Sr3Ge2O7 [I4/mmm], (001) surface | DFT (r2SCAN) | ionization potential: 3.8 eV
CuTlPSe3 [P21/c, no. 14], (1 0 0) surface | r²SCAN+rVV10 | ionization potential: 5.5 eV
NaMg4P3 [R-3m], (0001) surface | r²SCAN+rVV10 | ionization potential: 3.2 eV
Ni2MgF6 [P-31m, no. 162], (10-11) surface | r²SCAN+U | ionization potential: 8.2 eV
Ca4TeS3 [R3m], (11-20) surface | r²SCAN+rVV10 | ionization potential: 5.1 eV
K2Ti2O5 [C2/m], (001) surface | DFT (r2SCAN) | ionization potential: 5.3 eV
CdBeGe2As4 [I-42m, no. 121], (1 0 2) surface | r²SCAN+rVV10 | ionization potential: 5.2 eV
Bi2Sr2O2S3 [C2/m, no. 12], (2 0 -1) surface | r²SCAN+rVV10 | ionization potential: 5.3 eV
baddeleyite-type ScOF, (1 0 0) surface | DFT (r2SCAN) | ionization potential: 7.7 eV
Ba2BiNbO6 [C2/m], (11-2) surface | r²SCAN+rVV10 | ionization potential: 5.7 eV
Sn2MgO3 [Cmcm, no. 63], (1 0 0) surface | r²SCAN+rVV10 | ionization potential: 4.7 eV
YKO2 [R-3m, no. 166], (10-14) surface | DFT (r2SCAN) | ionization potential: 4.1 eV
Al2SeO6 [P42/mnm], (100) surface | DFT (r2SCAN) | ionization potential: 8.3 eV
HgTiAs2O8 [C2/m, no. 12], (1 0 -1) surface | DFT (r2SCAN) | ionization potential: 8.1 eV
diopside (MgCaSi2O6) [C2/c, no. 15], (1 1 0) surface | DFT (r2SCAN) | ionization potential: 7.3 eV
GeBrF3 [Cmc21], (110) surface | r²SCAN+rVV10 | ionization potential: 8.4 eV
Al6C3N2 [R-3m], (0001) surface | DFT (r2SCAN) | ionization potential: 4.8 eV
NdBrF2 [R-3m], (0001) surface | r²SCAN+rVV10 (remark: 4f levels left out) | ionization potential: 8.1 eV
beta-Li3PO4, (1 1 0) surface | r²SCAN+rVV10 | ionization potential: 6.1 eV
Na2CdSnS4 [I-4], (100) surface | DFT (r2SCAN) | ionization potential: 6.1 eV
chalcopyrite ZnGeSb2, (1 1 0) surface | r²SCAN+rVV10 | ionization potential: 4.8 eV
rhombohedral TiCdO3, (0001) surface | r²SCAN+rVV10 | ionization potential: 5.9 eV
BaAg2SiS4 [I222], (010) surface | DFT (r2SCAN) | ionization potential: 5.3 eV
2H-WTe2 [P63/mmc, no. 194], (0001) surface | r²SCAN+rVV10 | ionization potential: 4.8 eV
Li3FeF6 [R-3], (11-20) surface | DFT (r2SCAN) | ionization potential: 7.1 eV
LuAsO4 [I41/a, no. 88], (0 0 1) surface | DFT (r2SCAN) | ionization potential: 7.8 eV
Ca2TeI2 [R-3m, no. 166], (0001) surface | r²SCAN+rVV10 | ionization potential: 6.3 eV
NbTaO5 [Pnma, no. 62], (2 0 1) surface | DFT (r2SCAN) | ionization potential: 7.4 eV
K3SbSe4 [R3c, no. 161], (11-20) surface | DFT (r2SCAN) | ionization potential: 4.2 eV
Gd2ZrO5 [Pnma], (210) surface | DFT (r2SCAN) | ionization potential: 6.1 eV
Ca3Ga3TaSi2O14 [P321], (10-10) surface | DFT (r2SCAN) | ionization potential: 6.7 eV
Ta2Ba2O7 [Cmcm, no. 63], (0 1 0) surface | DFT (r2SCAN) | ionization potential: 7.1 eV